Simulation summary

| Crystal | Space group | Method | Remark | Result | experiment |
|---|---|---|---|---|---|
| FeTaTe3 | No. 11 | r²SCAN+rVV10 | - | maximum atomic magnetic moment μ_max 2.78 μB; magnetization 0.00 T; energy advantage of parallel spin alignment over the best alternative arrangement -92 meV per magnetic atom | - |
| C15b HfNi5 | - | DFT (r2SCAN) | - | maximum atomic magnetic moment μ_max 0.66 μB; magnetization 0.24 T; unsigned degree of spin polarisation at EF 59 %; energy advantage of parallel spin alignment over the best alternative arrangement 57.1 meV per magnetic atom | - |
| CrCl2F | No. 12 | r²SCAN+rVV10 | the magnetic order is undecided | maximum atomic magnetic moment μ_max 2.42 μB; magnetization 0.43 T; energy advantage of parallel spin alignment over the best alternative arrangement 0.0 meV per magnetic atom | - |
| ThFe4Co | No. 187 | DFT (r2SCAN) | - | maximum atomic magnetic moment μ_max 2.73 μB; magnetization 1.39 T; unsigned degree of spin polarisation at EF 55.6 %; energy advantage of parallel spin alignment over the best alternative arrangement 90 meV per magnetic atom | - |
| Fe3Ni13 | No. 123 | DFT (r2SCAN) | - | maximum atomic magnetic moment μ_max 3.18 μB; magnetization 1.25 T; unsigned degree of spin polarisation at EF 63 %; energy advantage of parallel spin alignment over the best alternative arrangement 17 meV per magnetic atom | - |
| VCrC | No. 18 | DFT (r2SCAN) | the magnetic order is undecided | maximum atomic magnetic moment μ_max 0.71 μB; magnetization 0.00 T; unsigned degree of spin polarisation at EF 0.00 %; energy advantage of parallel spin alignment over the best alternative arrangement -3 meV per magnetic atom | - |
| Mn2Pd4InSb | No. 166 | DFT (r2SCAN) | - | maximum atomic magnetic moment μ_max 4.22 μB; magnetization 0.79 T; unsigned degree of spin polarisation at EF 18 %; energy advantage of parallel spin alignment over the best alternative arrangement 25 meV per magnetic atom | - |
| Fe5B2 | No. 65 | revTPSS | - | maximum atomic magnetic moment μ_max 2.44 μB; magnetization 1.90 T; unsigned degree of spin polarisation at EF 2 %; energy advantage of parallel spin alignment over the best alternative arrangement 10 meV per magnetic atom | - |
| Ba2CdRuO6 | C2/m | DFT (r2SCAN) | - | maximum atomic magnetic moment μ_max 1.08 μB; magnetization 0.16 T; unsigned degree of spin polarisation at EF 100 %; energy advantage of parallel spin alignment over the best alternative arrangement 9 meV per magnetic atom | - |
| Zr2Mo3Co | No. 194 | DFT (r2SCAN) | - | maximum atomic magnetic moment μ_max 1.55 μB; magnetization 0.00 T; unsigned degree of spin polarisation at EF 0.00 %; energy advantage of parallel spin alignment over the best alternative arrangement -42 meV per magnetic atom | - |
| Ni6GaSi | No. 123 | DFT (r2SCAN) | - | maximum atomic magnetic moment μ_max 0.27 μB; magnetization 0.17 T; unsigned degree of spin polarisation at EF 74 %; energy advantage of parallel spin alignment over the best alternative arrangement 13 meV per magnetic atom | - |
| NiO(OH) (nickel oxyhydroxide) | No. 8 | r²SCAN+U+rVV10 | - | maximum atomic magnetic moment μ_max 1.00 μB; magnetization 0.36 T; energy advantage of parallel spin alignment over the best alternative arrangement 3 meV per magnetic atom | - |
| FeCo4 | No. 87 | DFT (r2SCAN) | - | maximum atomic magnetic moment μ_max 2.99 μB; magnetization 2.20 T; unsigned degree of spin polarisation at EF 63.8 %; energy advantage of parallel spin alignment over the best alternative arrangement 318 meV per magnetic atom | Fe0.2Co0.8 (alloy): saturation moment per atom = 1.95 μB |
| V8Co | No. 139 | DFT (r2SCAN) | - | maximum atomic magnetic moment μ_max 1.08 μB; magnetization 0.05 T; unsigned degree of spin polarisation at EF 14 %; energy advantage of parallel spin alignment over the best alternative arrangement 21 meV per magnetic atom | - |
| Ni4Al | No. 87 | DFT (r2SCAN) | - | maximum atomic magnetic moment μ_max 0.43 μB; magnetization 0.33 T; unsigned degree of spin polarisation at EF 53 %; energy advantage of parallel spin alignment over the best alternative arrangement 11 meV per magnetic atom | - |
| U2AsN2 | No. 164 | DFT (r2SCAN) | - | maximum atomic magnetic moment μ_max 1.31 μB; magnetization 0.40 T; unsigned degree of spin polarisation at EF 100 %; energy advantage of parallel spin alignment over the best alternative arrangement 18.6 meV per magnetic atom | ordered moment = 1.3 μB (for U, 4.2 K) |
| Ba2SrY2Cu2PtO10 | No. 12 | r²SCAN+U | - | maximum atomic magnetic moment μ_max 0.64 μB; magnetization 0.00 T; energy advantage of parallel spin alignment over the best alternative arrangement -3 meV per magnetic atom | - |
| CuMnGaSe3 | No. 122 | r²SCAN+rVV10 | - | maximum atomic magnetic moment μ_max 4.19 μB; magnetization 0.00 T; energy advantage of parallel spin alignment over the best alternative arrangement -95 meV per magnetic atom | - |
| double perovskite Ca2FeIrO6 | - | r²SCAN+U | - | maximum atomic magnetic moment μ_max 3.91 μB; magnetization 0.00 T; energy advantage of parallel spin alignment over the best alternative arrangement -6 meV per magnetic atom | - |
| 1T-vanadium disulfide | - | r²SCAN+rVV10 | the magnetic order is undecided | maximum atomic magnetic moment μ_max 1.04 μB; magnetization 0.22 T; unsigned degree of spin polarisation at EF 63 %; energy advantage of parallel spin alignment over the best alternative arrangement 2.9 meV per magnetic atom | - |
| Mn4Fe3 | No. 1 | DFT (r2SCAN) | - | maximum atomic magnetic moment μ_max 3.58 μB; magnetization 1.10 T; unsigned degree of spin polarisation at EF 24 % | - |
| Li2VF5 | C2/c | hybrid DFT (HSE06) | - | maximum atomic magnetic moment μ_max 1.52 μB; magnetization 0.00 T; energy advantage of parallel spin alignment over the best alternative arrangement -1 meV per magnetic atom | - |
| Sm2PtGe2 | C2/m | DFT (r2SCAN) | 4f moments left out; the magnetic order is undecided | maximum atomic magnetic moment μ_max 0.07 μB; magnetization 0.02 T; unsigned degree of spin polarisation at EF 30 %; energy advantage of parallel spin alignment over the best alternative arrangement 2 meV per magnetic atom | - |
| FeCo6 | No. 12 | DFT (r2SCAN) | - | maximum atomic magnetic moment μ_max 2.96 μB; magnetization 2.15 T; unsigned degree of spin polarisation at EF 69 %; energy advantage of parallel spin alignment over the best alternative arrangement 174 meV per magnetic atom | - |